Within DFT (r2SCAN), the CaTeF6(100) surface (Fm-3m) is found to have an E_surf of 0.2 J/m2.
Within r2SCAN+U, Ti6FeGeO16 (Pmmn) is found to have a formation energy of -2.8 eV/atom.
Within hybrid DFT (HSE06), neodymium monosilicate (C2/c) (remark: 4f levels left out) is found to have a calculated energy gap of 6.3 eV.
Within DFT (r2SCAN), HgMgSi2N4 (I-4) is found to have a shear elastic modulus of 102 GPa and an elastic modulus of 259 GPa.
Within hybrid DFT (HSE06), WBe3N4 (P-43m) is found to have an average volume per atom of 9 A^3/atom.
Within DFT (r2SCAN), Ag3As2O7 (Pnma) is found to have a max. atomic moment of 0.14 μ_B, a μ_0M_s of 0.04 T and an absolute DOS spin polarization at E_F of 29 %.
the GeSi2O6(011) surface (Pbcn) (against: GaAs) was studied in HSE06, as a correction to r2SCAN+rVV10 (remark: about 0.8 eV less on a face of like energy), where its ionization potential from the HSE06 hybrid functional equals 8.80 eV and its HSE06 electron affinity equals 2.81 eV.
Cd8Hg22GdLiS32 (P-42m) was studied in DFT (r2SCAN), where its formation energy equals -0.5 eV/atom.